Within GGA-PBEsol, NbWCo2BC (Pmc21) is found to have an atomic volume of 10.0 A^3/atom.